OH-terminated amorphous SiO$_2$ (4.1 OH nm⁻²), N atom (in a molecule with no bond to the surface; bonded to 2 C and Ta; one of 4 alike) of intact adsorbed Ta(NMe2)5, adsorption density 0.69 nm⁻² by HSE06 ΔSCF on r2SCAN+rVV10 geometries (remark: not checked against measurements; one small patch, and a learned potential made the glass; the surface is metastable, as it has a lower form; at best metastable, as a reacted form is lower) => shift of the N 1s binding energy relative to N bonded to 2 C and Ta in gaseous Ta(NMe2)5, mean over 4 alike atoms -0.05 eV
Si3N4 on the polar faces of GaN, N atom (bonded to 1 N at 1.61 Å and 2 Si at 1.69 to 1.78 Å; 0.0 Å from the defect's centre; 3.6 Å into the amorphous Si3N4 from the interface at the Ga face (0001) of GaN) at an N dangling bond (backed by two Si) (charge +1; 3.6 Å into the amorphous Si3N4 from the interface at the Ga face (0001) of GaN) in a stack by HSE06 ΔSCF (remark: atoms' shifts narrowly missed their lab check; one small model of the interface) => defect-induced shift in the N 1s binding energy of the same atom 1.31 eV
(0001)-oriented α-Al$_2$O$_3$ with its surface hydroxylated to 15.3 bridging OH per nm², N atom (in a molecule with no bond to the surface; bonded to 2 N; accepting an H bond from O) of intact adsorbed benzotriazole, adsorption density 0.73 nm⁻² by PBEsol ΔSCF on r2SCAN+rVV10 geometries (remark: not checked against measurements) => core-level N 1s binding-energy shift (relative to N bonded to 2 N in gaseous benzotriazole) -1.28 eV
clean Ge(100)-p(2×2) surface with asymmetric dimers, N atom (bonded to 2 C and Zr; one of 2 alike) of intact adsorbed Zr(NMe2)4, adsorption density 0.78 nm⁻² by r2SCAN ΔSCF on r2SCAN+rVV10 geometries (remark: not checked against measurements) => N 1s BE shift vs. N bonded to 2 C and Zr in TDMAZ vapor 0.16 eV, initial-state N 1s binding-energy shift vs. N bound to 2 C and Zr in Zr(NMe2)4(g) 1.78 eV, final-state effect in the N 1s core-level binding energy shift with respect to N coordinated to 2 C and Zr in gas-phase TDMAZ -1.62 eV
pristine W(110), N atom (in C12H30MoN4; bonded to 2 C and Mo) of reacted Mo(NtBu)2(NMe2)2 (split into C10H24MoN3 (on W) and C2H6N (on W)), adsorption density 0.67 nm⁻² by PBEsol ΔSCF on r2SCAN+rVV10 geometries (remark: not checked against measurements; other products may be lower) => core-level N 1s binding-energy shift (relative to N bonded to 2 C and Mo in gaseous Mo(NtBu)2(NMe2)2, after adding the adsorbate-free surface's work function) -0.34 eV
OH-terminated amorphous HfO$_2$ (6.7 OH nm⁻²), N atom (in a molecule with no bond to the surface; bonded to H and 2 C) of intact adsorbed pyrrole, adsorption density 0.84 nm⁻² by PBEsol ΔSCF on r2SCAN+rVV10 geometries (remark: not checked against measurements; one small patch, and a learned potential made the glass) => core-level N 1s binding-energy shift (relative to N bonded to H and 2 C in gaseous pyrrole) -1.05 eV
hydroxylated β-Ga2O3(010), with 5.8 terminal OH and 5.8 bridging OH per nm², N atom (in C11H25HfN3; bonded to 2 C and Hf) of reacted HfCp(NMe2)3 (turned into C11H25HfN3 (with H2 from the slab, on O)), coverage 0.73 per nm² by r2SCAN ΔSCF on r2SCAN+rVV10 geometries (remark: not checked against measurements; other products may be lower) => core-level N 1s binding-energy shift relative to N bonded to 2 C and Hf in gaseous HfCp(NMe2)3, a mean over 3 such atoms 0.18 eV, initial-state term of the N 1s BE shift, ref. N bonded to 2 C and Hf in gaseous HfCp(NMe2)3 (average of 3 such atoms) 0.95 eV, screening contribution to the N 1s binding-energy shift relative to N bonded to 2 C and Hf in cyclopentadienyltris(dimethylamido)hafnium vapour, averaged over 3 such atoms -0.77 eV
Si3N4 on the polar faces of Al0.25Ga0.75N, N atom (bonded to 3 Si at 1.65 to 2.01 Å; 1.6 Å from the defect's centre; 3.7 Å into the amorphous Si3N4 from the interface at the N face (000-1) of Al0.25Ga0.75N) at an N vacancy (charge +1; 2.3 Å into the amorphous Si3N4 from the interface at the N face (000-1) of Al0.25Ga0.75N) in a stack by PBEsol ΔSCF on HSE06 geometries (remark: atoms' shifts narrowly missed their lab check; one small model of the interface; includes a wider rearrangement of the stack; a bond of the stack has broken; a lower structure may be missing; includes this model's interface dipole) => N 1s XPS peak shift towards higher binding energy from the mean peak position inside defect-free Al$_{0.25}$Ga$_{0.75}$N -0.07 eV, initial-state contribution to the N 1s core-level shift relative to the mean line position inside defect-free Al$_{0.25}$Ga$_{0.75}$N -0.67 eV, contribution of final-state effects to the nitrogen 1s XPS peak shift from the mean position inside the Al$_{0.25}$Ga$_{0.75}$N without the defect 0.60 eV
pristine Ir(111), N atom (in C8H20N2Si; bonded to 2 C and Si, and to Ir of the surface) of reacted SiH2(NEt2)2 (split into C8H20N2Si (on Ir) and 2 × H (on Ir)), adsorption density 0.63 nm⁻² by PBEsol ΔSCF on r2SCAN+rVV10 geometries (remark: not checked against measurements; other products may be lower) => core-level N 1s binding-energy shift (relative to N bonded to 2 C and Si in gaseous SiH2(NEt2)2, after adding the adsorbate-free surface's work function) 0.89 eV
metal-insulator-metal stack (amorphous HfO$_2$, TaN(001) electrodes, O excess of 4.8 atoms/nm²), N atom (bonded to 5 Ta at 2.11 to 2.34 Å and 1 Hf at 2.51 Å; 3.0 Å from the defect's centre; 0.4 Å outside the electrode's outer plane) at H on O's site (1.9 Å into the amorphous HfO2 from the electrode's outer plane) in a stack by LAK ΔSCF on r2SCAN geometries (remark: atoms' shifts narrowly missed their lab check; one small model of the interface; the stack has a lower, rebuilt form; includes a wider rearrangement of the stack; atoms move off their sites) => defect-induced shift in the N 1s binding energy of the same atom 0.61 eV
monoclinic zirconia, N$_\text{O}$-Ta$_\text{Zr}$, charge 0, on the O site with 4 Zr at 2.15 to 2.27 Å, atom: N with 1 Ta at 1.98 Å, 3 Zr at 2.18 to 2.29 Å and 1 O at 2.57 Å, part of the defect by HSE06 ΔSCF on r2SCAN geometries (remark: such values missed their lab check) => N 1s XPS chemical shift vs. N on the O site (q = -1) 0.56 eV